First-principles data

At the r2SCAN+rVV10 level, Bi2 Cs3 La1 Se6 (C2/m) shows a magnitude of the Bi quadrupole coupling constant of 25.9 MHz and a highest nuclear quadrupole resonance frequency of bismuth of 4.31 MHz. According to r²SCAN, NiRhGaAl (Pmmm) has an electric field gradient (EFG) Vzz at gallium nuclei of 1.90 ×10²¹ V/m², an EFG asymmetry parameter η at the Ga site of 0.09, a magnitude of the Ga quadrupole coupling constant of 7.85 MHz, a highest nuclear quadrupole resonance frequency of gallium of 3.93 MHz, an electric field gradient (EFG) Vzz at aluminum nuclei of 1.06 ×10²¹ V/m² and an EFG asymmetry parameter η at the Al site of 0.78. According to r²SCAN, Co5 P2 Sc1 (Immm) has a plasma frequency of 2.27 eV, a vF,rms of 2.02 ×10⁵ m/s, a figure of merit ρ0λ of 21.9 ×10⁻¹⁶ Ω m², a minimum unscreened plasma frequency of 1.92 eV, a maximum Drude plasma frequency of 2.67 eV and a resistivity scaling figure of merit ρλ for the best axis of 18.1 ×10⁻¹⁶ Ω m². According to r²SCAN, Cu3 Hf2 Pt1 (P4mm) has a net magnetization of 0.04 Bohr magnetons per atom.